DFT results

compound; space group; method; result
ScCo4Ga8; #139; r2SCAN; "Co NQCC (absolute value) 6.60 MHz; highest pure quadrupole resonance frequency of cobalt 1.41 MHz"
RbCrP2Se5S2; #5; r2SCAN+rVV10; "Cr NQCC (absolute value) 1.25 MHz; highest pure quadrupole resonance frequency of chromium 0.628 MHz; principal component of the electric field gradient at the phosphorus site 2.44 ×10²¹ V/m²; asymmetry parameter of the electric field gradient at P 0.28; principal component of the electric field gradient at the sulfur site 18.2 ×10²¹ V/m²; asymmetry parameter of the electric field gradient at S 0.39"
Cs2SrTa6Cl18; #148; r2SCAN+rVV10; "Sr NQCC (absolute value) 6.28 MHz; highest pure quadrupole resonance frequency of strontium 1.05 MHz; principal component of the electric field gradient at the tantalum site -20.5 ×10²¹ V/m²; asymmetry parameter of the electric field gradient at Ta 0.01; Ta NQCC (absolute value) 1573 MHz; highest pure quadrupole resonance frequency of tantalum 337 MHz"
Zn2Al2Sn; #139; r2SCAN; "Al NQCC (absolute value) 2.56 MHz; highest pure quadrupole resonance frequency of aluminum 0.767 MHz"
NiAu3Zn; #63; r2SCAN; "Zn NQCC (absolute value) 0.544 MHz; highest pure quadrupole resonance frequency of zinc 0.151 MHz"
KH2Cl3; #15; r2SCAN; "H NQCC (absolute value) 0.084 MHz; highest pure quadrupole resonance frequency of hydrogen 0.064 MHz"
Sr2Ca; I4/mmm; r2SCAN; "Ca NQCC (absolute value) 0.182 MHz; highest pure quadrupole resonance frequency of calcium 0.039 MHz"
La2Ru2In3; P-1; r2SCAN; "Ru NQCC (absolute value) 170 MHz; highest pure quadrupole resonance frequency of ruthenium 50.7 MHz"
SrMg2AuGe; #107; r2SCAN; "Mg NQCC (absolute value) 1.11 MHz; highest pure quadrupole resonance frequency of magnesium 0.300 MHz; principal component of the electric field gradient at the germanium site 7.44 ×10²¹ V/m²; asymmetry parameter of the electric field gradient at Ge 0.00; Ge NQCC (absolute value) 35.2 MHz; highest pure quadrupole resonance frequency of germanium 5.87 MHz"
La3NiGa; #12; r2SCAN; "Ga NQCC (absolute value) 12.1 MHz; highest pure quadrupole resonance frequency of gallium 6.19 MHz"
TlYGeBr6; #149; r2SCAN+rVV10; "Ge NQCC (absolute value) 1.38 MHz; highest pure quadrupole resonance frequency of germanium 0.230 MHz; principal component of the electric field gradient at the bromine site -13.3 ×10²¹ V/m²; asymmetry parameter of the electric field gradient at Br 0.72; Br NQCC (absolute value) 99.3 MHz; highest pure quadrupole resonance frequency of bromine 53.8 MHz"
Cs3SrMn2F9; #164; r2SCAN+U; "Mn NQCC (absolute value) 1.70 MHz; highest pure quadrupole resonance frequency of manganese 0.510 MHz"